Computed values

Crystal	Case	Theory	Shortest nonbonded distance from adsorbate O to surface Cl [Å]
Si(100)-(2×1) with one Cl on each dimer atom and adsorbed Cr(CO)6	intact molecule, surface coverage 0.85 nm^-2	r²SCAN+rVV10	3.32